Computed values

r2SCANh, of the electrons alone, at long wavelengths predicts that WZnN2 [P6_3mc, hexagonal] has a birefringence of 0.515 and a refractive index of 3.346.